Formula; Case; Method; Remark; Result
the aqueous cleavage of the In-As bond of InCl2(H2O)-AsH2 (a cluster model of InAs) by H3PO4; 3 further explicit waters, etchant at 1 mol/L, a path on which the metal first binds the new group; LC-ωPBE-D3(BJ)/SMD//B3LYP-D4; "this method missed its lab check; the metal has fewer neighbors than in many solids, so may react far more easily than its film; the metal may hold too few waters; ωB97M-V's barriers on metals are below measured ones"; "Gibbs free energy barrier at 25 °C (largest rise from the reactants or any preceding minimum) 59.5 kJ/mol; log10(k_Eyring/s⁻¹) per bond at 25 °C with 1 mol/L etchant 2.4"
H3O⁺-assisted cleavage of the Hf–N bond in HfF3-NHHf(OH)3 (a model cluster for the oxidized hafnium nitride surface) by HF in water; 3 further explicit waters, etchant at 1 mol/L, its parts already together, a path on which the metal first binds the new group; r2SCAN-D4/SMD//B3LYP-D4; "this method missed its lab check; the metal has fewer neighbors than in many solids, so may react far more easily than its film; the metal may hold too few waters; ωB97M-V's barriers on metals are below measured ones; forms with a further bridge, which can be much lower, were left out"; "Gibbs free energy barrier at 25 °C (largest rise from the reactants or any preceding minimum) 45.7 kJ/mol; base-10 logarithm of the per-bond Eyring rate in s⁻¹ at 25 °C and a pre-associated etchant concentration of 1 mol L⁻¹ 4.8"
Si–Si bond rupture in aqueous medium with HF as the etching species (silicon represented by the cluster Si(OH)3–SiF3); 3 further explicit waters, etchant at 1 mol/L, associative path; ωB97M-V/SMD//B3LYP-D4; this method missed its lab check; "Gibbs free energy barrier at 25 °C (largest rise from the reactants or any preceding minimum) 33.7 kJ/mol; log10(k_Eyring/s⁻¹) per bond at 25 °C with 1 mol/L etchant 6.9; log10 of the dilute-limit bimolecular TST rate constant per bond in M⁻¹ s⁻¹ at 25 °C 6.9"
Si–N bond cleavage by aqueous H2F3⁻ in the silicon nitride cluster model Si(NHSiH3)2(NH2)-NHSiH3; 3 further explicit waters, etchant at 1 mol/L, associative path; ωB97M-V/SMD//B3LYP-D4; "this method missed its lab check; probably overstates the barrier, as another protonated group would leave first; ωB97M-V's Si-N barriers are far below those from measured etch rates"; "Gibbs free energy barrier at 25 °C (largest rise from the reactants or any preceding minimum) 39.9 kJ/mol; log10(k_Eyring/s⁻¹) per bond at 25 °C with 1 mol/L etchant 5.8"
the aqueous cleavage of the Si-N bond of Si(OPO(OH)2)(OH)2-NHSiH3 (a cluster model of nitride in phosphoric acid) by H2F3⁻; 3 further explicit waters, etchant at 1 mol/L, associative path; ωB97M-V/C-PCM//B3LYP-D4; "this method missed its lab check; ωB97M-V's Si-N barriers are far below those from measured etch rates"; "Gibbs free energy barrier at 25 °C (largest rise from the reactants or any preceding minimum) 17.5 kJ/mol; log10(k_Eyring/s⁻¹) per bond at 25 °C with 1 mol/L etchant 9.7"
F⁻-induced Si–O bond scission in Si(CH3)(OH)2–OSiH3 (low-k SiCOH cluster model) in aqueous solution; 1 further explicit water, etchant at 1 mol/L, associative path; ωB97M-V/C-PCM//B3LYP-D4; "this method missed its lab check; with so few waters the barrier may be far off"; "Gibbs free energy barrier at 25 °C (largest rise from the reactants or any preceding minimum) 42.2 kJ/mol; log10(k_Eyring/s⁻¹) per bond at 25 °C with 1 mol/L etchant 5.4"
cleavage of the Si–O bond by H3PO4 in water for the Si(OH)2F-OSi(OH)3 cluster model of SiO2; 2 further explicit waters, etchant at 1 mol/L, associative path; PBE0-D3(BJ)/SMD//B3LYP-D4; this method missed its lab check; "Gibbs free energy barrier at 25 °C (largest rise from the reactants or any preceding minimum) 56.3 kJ/mol; log10(k_Eyring/s⁻¹) per bond at 25 °C with 1 mol/L etchant 2.9"
reaction of the silicon oxynitride model cluster Si(OSiH3)2(NH2)-NHSiH3 with aqueous H2PO4⁻ to break the Si–N bond; 3 further explicit waters, etchant at 1 mol/L, associative path; PBE0-D3(BJ)/SMD//B3LYP-D4; "this method missed its lab check; probably overstates the barrier, as another protonated group would leave first; ωB97M-V's Si-N barriers are far below those from measured etch rates"; "Gibbs free energy barrier at 25 °C (largest rise from the reactants or any preceding minimum) 43.8 kJ/mol; log10(k_Eyring/s⁻¹) per bond at 25 °C with 1 mol/L etchant 5.1"
cleavage of the Zn–S bond by HBr in water for the Zn(OH)(H2O)2-SH cluster model of ZnS; 3 further explicit waters, etchant at 1 mol/L, its parts already together, an alternative to the lowest path found, a path on which the metal first binds the new group; ωB97M-V/SMD//B3LYP-D4; "this method missed its lab check; the metal has fewer neighbors than in many solids, so may react far more easily than its film; the metal may hold too few waters; ωB97M-V's barriers on metals are below measured ones"; Gibbs free energy barrier at 25 °C (largest rise from the reactants or any preceding minimum) 60.6 kJ/mol
aqueous oxidation of the Ge-Ge bond of Ge(OH)2-Ge on an edge of a ten-atom cage cut from germanium and capped with H, as on a (100) face (a cluster model of germanium) by H2O2; 3 further explicit waters, etchant at 1 mol/L, one-step oxidation; r2SCAN-D4/SMD//B3LYP-D4; "this method missed its lab check; ωB97M-V's barriers for Ge and SiGe are far above those from measured etch rates"; "Gibbs free energy barrier at 25 °C (largest rise from the reactants or any preceding minimum) 85.8 kJ/mol; log10(k_Eyring/s⁻¹) per bond at 25 °C with 1 mol/L etchant -2.2"
aqueous F⁻ cleavage of the B-N bond of the B(NH2)2-NHB(NH2)2 cluster, a model of boron nitride; 3 further explicit waters, etchant at 1 mol/L, associative path; DLPNO-CCSD(T)/CBS//B3LYP-D4 plus ωB97M-V/SMD solvation; this method missed its lab check; "Gibbs free energy barrier at 25 °C (largest rise from the reactants or any preceding minimum) 125.5 kJ/mol; log10(k_Eyring/s⁻¹) per bond at 25 °C with 1 mol/L etchant -9.2"
aqueous cleavage of the Si-Si bond of SiH(OSiH3)(SiH3)-SiH3 (a cluster model of silicon's native oxide) by water (helped by NH3); 3 further explicit waters, etchant at 1 mol/L, an alternative to the lowest path found, associative path; PBE0-D3(BJ)/SMD//B3LYP-D4; this method missed its lab check; Gibbs free energy barrier at 25 °C (largest rise from the reactants or any preceding minimum) 60.4 kJ/mol
the aqueous cleavage of the Si-Ge bond of SiH3-GeH3 (a cluster model of SiGe) by HF with H3O⁺; 3 further explicit waters, etchant at 1 mol/L, its parts already together, an alternative to the lowest path found, associative path; PBE0-D3(BJ)/SMD//B3LYP-D4; "this method missed its lab check; ωB97M-V's barriers for Ge and SiGe are far above those from measured etch rates"; Gibbs free energy barrier at 25 °C (largest rise from the reactants or any preceding minimum) 128.8 kJ/mol
Si-O hydrolysis step in acidic wet etching of low-k OSG (modeled by the Si(CH3)(OH)2-OSiH3 cluster) with aqueous H3O⁺; 6 further explicit waters, etchant at 1 mol/L, associative path; ωB97M-V/SMD//B3LYP-D4; "this method missed its lab check; probably too high, as the hydronium must stay beside the bond"; "Gibbs free energy barrier at 25 °C (largest rise from the reactants or any preceding minimum) 74.7 kJ/mol; log10(k_Eyring/s⁻¹) per bond at 25 °C with 1 mol/L etchant -0.3; log10 of the dilute-limit bimolecular TST rate constant per bond in M⁻¹ s⁻¹ at 25 °C -0.3"
wet-etch step in which aqueous NH2O⁻ breaks the Si-H bond of SiGe (modeled as the cluster SiH2(GeH3)-H); 3 further explicit waters, etchant at 1 mol/L, associative path; ωB97M-V/C-PCM//B3LYP-D4; this method missed its lab check; "Gibbs free energy barrier at 25 °C (largest rise from the reactants or any preceding minimum) 71.3 kJ/mol; log10(k_Eyring/s⁻¹) per bond at 25 °C with 1 mol/L etchant 0.3"
the aqueous cleavage of the Si-N bond of SiF3-NHBH2 (a cluster model of SiBN) by water; 3 further explicit waters, in pure water, an alternative to the lowest path found, associative path; ωB97M-V/C-PCM//B3LYP-D4; "this method missed its lab check; rough, as a constrained structure stands in for a saddle; a structure keeps a stray imaginary mode; ωB97M-V's Si-N barriers are far below those from measured etch rates"; Gibbs free energy barrier at 25 °C (largest rise from the reactants or any preceding minimum) 60.9 kJ/mol
aqueous oxidation of the Si-P bond of SiH2(OH)-PH2 (a cluster model of phosphorus-doped silicon) by ClO⁻; 3 further explicit waters, etchant at 1 mol/L, an alternative to the lowest path found, one-step oxidation; r2SCAN-D4/SMD//B3LYP-D4; "this method missed its lab check; only the oxidant's O transfer was searched, and its Cl transfer may be much faster"; Gibbs free energy barrier at 25 °C (largest rise from the reactants or any preceding minimum) 19.1 kJ/mol
Si–Si scission by aqueous HF/H3O⁺ in SiH2F-SiH3 (Si cluster model); 3 further explicit waters, etchant at 1 mol/L, its parts already together, associative path; PBE0-D3(BJ)/SMD//B3LYP-D4; this method missed its lab check; "Gibbs free energy barrier at 25 °C (largest rise from the reactants or any preceding minimum) 119.7 kJ/mol; base-10 logarithm of the per-bond Eyring rate in s⁻¹ at 25 °C and a pre-associated etchant concentration of 1 mol L⁻¹ -8.2"
the aqueous cleavage of the Si-N bond of SiF3-NHSiH3 (a cluster model of silicon nitride) by HF2⁻ with NH4⁺; 3 further explicit waters, etchant at 1 mol/L, its parts already together, an alternative to the lowest path found, associative path; ωB97M-V/C-PCM//B3LYP-D4; "this method missed its lab check; rough, as a constrained structure stands in for a saddle; the vibrations don't confirm a saddle; ωB97M-V's Si-N barriers are far below those from measured etch rates"; Gibbs free energy barrier at 25 °C (largest rise from the reactants or any preceding minimum) 34.4 kJ/mol
Ti-O bond-breaking step in wet etching of TiO2 (modeled by the Ti(OH)3-OTi(OH)3 cluster) by liquid water; 4 further explicit waters, in pure water, hydrolysis; PBE0-D3(BJ)/SMD//B3LYP-D4; "this method missed its lab check; the metal has fewer neighbors than in many solids, so may react far more easily than its film; the metal may hold too few waters; ωB97M-V's barriers on metals are below measured ones; forms with a further bridge, which can be much lower, were left out"; "Gibbs free energy barrier at 25 °C (largest rise from the reactants or any preceding minimum) 56.7 kJ/mol; base-10 logarithm of the per-bond Eyring rate (s⁻¹) in neat water at 25 °C 2.9"
reaction of the silicon oxynitride model cluster Si(NH2)2(OH)-OSiH3 with aqueous H2F3⁻ to break the Si–O bond; 3 further explicit waters, etchant at 1 mol/L, an alternative to the lowest path found, associative path; LC-ωPBE-D3(BJ)/SMD//B3LYP-D4; this method missed its lab check; Gibbs free energy barrier at 25 °C (largest rise from the reactants or any preceding minimum) 99.0 kJ/mol
the aqueous cleavage of the Si-H bond of Si(OH)-H on an edge of a ten-atom cage cut from silicon and capped with H, as on a (100) face (a cluster model of silicon) by HF2⁻ with NH4⁺; 3 further explicit waters, etchant at 1 mol/L, its parts already together, direct path with no adduct; ωB97M-V/SMD//B3LYP-D4; this method missed its lab check; "Gibbs free energy barrier at 25 °C (largest rise from the reactants or any preceding minimum) 94.9 kJ/mol; base-10 logarithm of the per-bond Eyring rate in s⁻¹ at 25 °C and a pre-associated etchant concentration of 1 mol L⁻¹ -3.8"
aqueous cleavage of the Si-C bond of SiF3-CH=CH2 (a cluster model of a low-k film, as made or after a plasma) by acid hydrolysis with H3O⁺; 3 further explicit waters, etchant at 1 mol/L, an alternative to the lowest path found, associative path; DLPNO-CCSD(T)/CBS//B3LYP-D4 plus ωB97M-V/SMD solvation; "this method missed its lab check; probably too high, as the hydronium must stay beside the bond"; Gibbs free energy barrier at 25 °C (largest rise from the reactants or any preceding minimum) 167.6 kJ/mol
aqueous cleavage of the Si-H bond of Si-H on the dimer of a nine-atom cage cut from Si(100) and capped with H (a cluster model of silicon) by HF with H3O⁺; 3 further explicit waters, etchant at 1 mol/L, its parts already together, direct path with no adduct; ωB97M-V/SMD//B3LYP-D4; this method missed its lab check; "Gibbs free energy barrier at 25 °C (largest rise from the reactants or any preceding minimum) 137.6 kJ/mol; base-10 logarithm of the per-bond Eyring rate in s⁻¹ at 25 °C and a pre-associated etchant concentration of 1 mol L⁻¹ -11.3"
oxidation of the Si-Ge bond of Si(OH)3-GeH3, a molecular model of SiGe, by CH₃C(O)OOH with HF in aqueous solution; 3 further explicit waters, etchant at 1 mol/L, its parts already together, multistep oxidation; ωB97M-V/SMD//B3LYP-D4; "this method missed its lab check; ωB97M-V's barriers for Ge and SiGe are far above those from measured etch rates"; "Gibbs free energy barrier at 25 °C (largest rise from the reactants or any preceding minimum) 85.5 kJ/mol; base-10 logarithm of the per-bond Eyring rate in s⁻¹ at 25 °C and a pre-associated etchant concentration of 1 mol L⁻¹ -2.2"
splitting of the silicon–bromine bond of Si(SiH3)3–Br (a cluster mimicking silicon etched with a halogen) by HF2⁻ in water; 2 further explicit waters, etchant at 1 mol/L, associative path; r2SCAN-D4/SMD//B3LYP-D4; "this method missed its lab check; rough, as its top isn't a saddle"; "Gibbs free energy barrier at 25 °C (largest rise from the reactants or any preceding minimum) 29.5 kJ/mol; log10(k_Eyring/s⁻¹) per bond at 25 °C with 1 mol/L etchant 7.6"
the aqueous cleavage of the Si-B bond of SiF3-BH3⁻ (a cluster model of boron-doped silicon) by OH⁻; 3 further explicit waters, etchant at 1 mol/L, associative path; ωB97M-V/C-PCM//B3LYP-D4; "this method missed its lab check; continuum solvation is poor at so high a charge"; "Gibbs free energy barrier at 25 °C (largest rise from the reactants or any preceding minimum) 121.3 kJ/mol; log10(k_Eyring/s⁻¹) per bond at 25 °C with 1 mol/L etchant -8.5"
breaking of the silicon-oxygen (Si-O) bond of Si(C6H5)(OH)2-OSiH3, a cluster model of a low-k film or a silane monolayer, by HF plus H3O⁺ in water; 3 further explicit waters, etchant at 1 mol/L, its parts already together, an alternative to the lowest path found, associative path; LC-ωPBE-D3(BJ)/SMD//B3LYP-D4; this method missed its lab check; Gibbs free energy barrier at 25 °C (largest rise from the reactants or any preceding minimum) 63.8 kJ/mol
the aqueous cleavage of the Si-Si bond of SiH2(OH)-SiH3 (a cluster model of silicon) by HF with H3O⁺; 3 further explicit waters, etchant at 1 mol/L, its parts already together, associative path; DLPNO-CCSD(T)/CBS//B3LYP-D4 plus ωB97M-V/SMD solvation; this method missed its lab check; "Gibbs free energy barrier at 25 °C (largest rise from the reactants or any preceding minimum) 115.2 kJ/mol; base-10 logarithm of the per-bond Eyring rate in s⁻¹ at 25 °C and a pre-associated etchant concentration of 1 mol L⁻¹ -7.4"
H3PO4-mediated Si–O bond cleavage of SiF3-OH in water; 3 further explicit waters, etchant at 1 mol/L, associative path; ωB97M-V/C-PCM//B3LYP-D4; "this method missed its lab check; rough, as its top isn't a saddle"; "Gibbs free energy barrier at 25 °C (largest rise from the reactants or any preceding minimum) 39.7 kJ/mol; log10(k_Eyring/s⁻¹) per bond at 25 °C with 1 mol/L etchant 5.8"
the aqueous cleavage of the W-O bond of WO2(OH)-OWO2OH (a cluster model of WO3) by H2O2 (keeping its O-O bond); 3 further explicit waters, etchant at 1 mol/L, a path on which the metal first binds the new group; LC-ωPBE-D3(BJ)/SMD//B3LYP-D4; "this method missed its lab check; the metal has fewer neighbors than in many solids, so may react far more easily than its film; the metal may hold too few waters; ωB97M-V's barriers on metals are below measured ones; forms with a further bridge, which can be much lower, were left out"; "Gibbs free energy barrier at 25 °C (largest rise from the reactants or any preceding minimum) 55.3 kJ/mol; log10(k_Eyring/s⁻¹) per bond at 25 °C with 1 mol/L etchant 3.1"
aqueous Si(OSiH3)(OH)2-OSiH3 + H2O2 reaction (Si–O cleaved, etchant O–O bond preserved, SiO2 cluster model); 3 further explicit waters, etchant at 1 mol/L, an alternative to the lowest path found, associative path; LC-ωPBE-D3(BJ)/SMD//B3LYP-D4; this method missed its lab check; Gibbs free energy barrier at 25 °C (largest rise from the reactants or any preceding minimum) 87.7 kJ/mol